Computed values

N on O's site in amorphous In-Ga-Zn oxide (In:Ga:Zn = 5:1:3), at an O site originally bonded to Ga at 1.92 Å, Zn at 2.14 Å, In at 2.26 Å, In at 2.28 Å by HISS (remark: a learned potential made the glass; not checked against measurements, and a related check on crystals missed; one site in one model) => Ec − ε(+/-) 0.87 eV, ε(+/-) − Ev 2.18 eV
SF6 on Si(100)(2×1) with a single OH and a single H on each dimer, the OH groups aligned on one side of the row, coverage 0.85 per nm², reacted: split into SF4 (unbound) and 2 × F (on Si), 2 S-F bonds opened by RPBE-D3//r²SCAN+rVV10 (remark: not checked against measurements; other products may be lower) => adsorption energy of the reacted state relative to the gas-phase molecule (negative if exothermic) -4.05 eV
amorphous HfO2 with 6.7 OH/nm², bis(ethylcyclopentadienyl)ruthenium adsorbed on a full inhibitor layer of bis(dimethylamino)dimethylsilane (bound by SiMe2(NMe2)2 + H* → SiC4H12N* + C2H7N; 1.7 per nm²), 1.19 nm² periodic slab model by rev-vdW-DF2//r²SCAN+rVV10 (remark: not checked against measurements; one patch of a glass that a learned potential made) => molecular adsorption energy, E(surface + molecule) − E(surface) − E(molecule) -0.67 eV
H_i in low-density a-InGaZnO4 (ρ = 5.24 g/cm³), -1 charge state, OH with O bonded to In×2 (2.22/2.30 Å), d(H···O) = 1.91 Å to the next O by DFT (r2SCAN) (remark: a learned potential made the glass; this method's wavenumbers just missed their lab check) => O-H stretching frequency in the harmonic approximation 3358 cm^-1, O–H bond distance 0.985 Å, net charge on H by Bader partitioning 0.60 e
gas-phase dissociative electron attachment e⁻ + TaCl(OMe) → TaCl + OCH3⁻ by CCSD(T)//ωB97X-D3(BJ) (remark: not checked against measurements; a ground state's spin is unsure) => thermodynamic threshold (T = 0 K) 3.91 eV
Cu(iPr-amd) adsorbed on Al-terminated θ-CuAl2(001) precovered with 6.6 CH3 per nm², 1.83 nm² cell, iPr-amd: N,N'-diisopropylacetamidinate by r²SCAN+rVV10//rev-vdW-DF2 (remark: the same calculation in rev-vdW-DF2 missed its lab check on clean surfaces; the surface itself rearranges; the layer rearranges into a higher form than its reference, and a lower one may exist) => E_ads (negative if bound) -3.60 eV, adsorption energy difference from the bare surface (positive if weaker) 1.07 eV
amorphous oxide with a metal composition of In:Ga:Zn = 3:1:2, Ga atom (neighbours O at 1.87, 1.88, 1.91 and 2.08 Å; H at 1.77 Å; nearest metal In at 3.11 Å; 1.77 Å from the defect) at interstitial H (charge -1; as H on metal; nearest metals Ga at 1.8 Å, In at 1.8 Å, Zn at 2.9 Å, In at 3.0 Å and In at 3.3 Å) by DFT (r2SCAN) (remark: not checked against measurements; a learned potential made the glass; usually not the lowest form at this charge; without the cell's charged background, about 0.2 eV higher per unit of positive charge; with the core hole its sign may differ) => initial-state contribution to the Ga 1s binding energy shift from the average over Ga atoms in the defect-free film 0.36 eV, initial-state chemical shift of the Ga 1s XPS binding energy from the same atom's defect-free value 0.02 eV
α-aluminum(III) oxide [R-3c], selenium on the oxygen site, N↑ − N↓ equivalent to 1 μB at q = +1 and 0 μB at q = 0 by DFT (r2SCAN) (remark: one charge is never the lowest (negative U); such energies were too low in their lab check) => vertical photoluminescence energy for electron capture at charge +1 4.34 eV, vertical absorption energy for exciting an electron from the defect at charge 0 to the conduction band 6.55 eV, vertical photoluminescence energy for hole capture at charge 0 0.60 eV, optical ionization energy (vertical) for hole detrapping from charge +1 2.82 eV
Al_Si substitution at the CSL Σ5 (310)[001] symmetric tilt boundary in CaF2-structured CoSi2, solute coverage of one atom per 0.89 nm² by DFT (r2SCAN) (remark: not checked against measurements) => energy change on moving the solute from a substitutional site in bulk CoSi2 to the most stable segregation site -0.63 eV
gaseous IrCl(CO), name: carbonylchloroiridium by ωB97M-V without VV10//ωB97X-D3(BJ) => dipole moment 2.70 D
otherwise H-covered Ge(001)-2×1, strained by −1.5% in its plane, reaction Cl* + H* → HCl(g) (recombinative desorption) at the two atoms of one dimer (Ge-Cl and Ge-H), 2.48 nm² cell by HSE06-D3(BJ)//r²SCAN+rVV10 with a ωB97M-V cluster correction (remark: not checked against measurements) => ΔE to the non-interacting products (reaction energy) 2.15 eV, reaction energy ΔE before by-product desorption, products adsorbed 1.85 eV, E_des of the gaseous product 0.30 eV
the reaction SiClN(CH3)2* → SiN(CH3)2* + Cl* on Si-terminated Mo3Si(110) by harmonic transition-state theory on RPBE//rev-vdW-DF2 => lg(k_fwd/s⁻¹) at 200 °C 9.5, lg(k_fwd/s⁻¹) at 300 °C 10.2, lg(k_fwd/s⁻¹) at 400 °C 10.8, log10 of the reverse rate constant in s⁻¹ at 300 °C, per site at unit coverages 13.1
a-InZnO (In:Zn = 1:3), Zn atom (neighbours O at 1.97, 1.98, 1.99 and 2.04 Å; H at 1.76 Å; nearest metal Zn at 2.77 Å; 1.76 Å from the defect) at interstitial H (charge 0; as H on metal; nearest metals Zn at 1.8 Å, Zn at 1.8 Å, Zn at 2.4 Å, Zn at 3.0 Å and Zn at 3.1 Å) by LAK on r²SCAN geometries (remark: a learned potential made the glass; the structure isn't a minimum in HSE06; the isotropic part lacks core polarization; this form is never the stable one in HSE06) => isotropic HFCC of ⁶⁷Zn -51.5 MHz, principal ⁶⁷Zn hyperfine coupling constant of smallest magnitude -34.4 MHz, intermediate-magnitude principal value of the ⁶⁷Zn hyperfine tensor -52.0 MHz, ⁶⁷Zn HFC tensor principal value of greatest magnitude -68.2 MHz
aqueous-phase attack of the HF2⁻ ion that cleaves the Si–N bond of SiH(OH)2-NHSiH3 (a cluster representing silicon nitride), 3 extra explicit H2O, [etchant] = 1 M, associative pathway by ωB97M-V/C-PCM//B3LYP-D4 (remark: this method missed its lab check; ωB97M-V's Si-N barriers are far below those from measured etch rates) => Gibbs energy of activation at 25 °C taken as the largest increase from the reactants or any preceding minimum 60.3 kJ mol⁻¹, log₁₀(k_TST/s⁻¹) per bond (25 °C, [etchant] = 1 M) 2.2
wurtzite gallium mononitride, hydrogen at an interstitial site complexed with sulfur on the nitrogen site, charge 0, atom: N with 4 Ga at 1.91 to 1.97 Å, 2.4 Å from the defect by HSE06 ΔSCF on r²SCAN geometries (remark: such values missed their lab check) => N 1s XPS chemical shift relative to the defect-free host -0.40 eV
second intermediate in the aqueous cleavage of the Si-O bond of Si(OSiH3)2F-OSiH3 (a cluster model of SiO2) by F⁻, 3 further explicit waters, etchant at 1 mol/L, associative path; at this point: adduct by B3LYP-D4/C-PCM => silicon–oxygen separation along the bond to the leaving group 1.722 Å